First-principles data

(100)-oriented Ti3NbO8 surface in P2/m, a half layer of O termination above a half layer of Ti, a half layer of O and O
functional: r²SCAN+U
surface energy γ: 0.84 J/m^2

kyanite (Al2SiO5), (001)-oriented surface, 2 O termination above Al and O
functional: r2SCAN meta-GGA
surface energy γ: 1.22 J/m^2

(010)-oriented HfTi2N surface in Cmmm, Ti termination above HfN
functional: r2SCAN meta-GGA
surface energy γ: 2.63 J/m^2

(010)-oriented Sr2InNbO6 surface in P21/c, O termination above O
functional: r2SCAN meta-GGA
surface energy γ: 1.41 J/m^2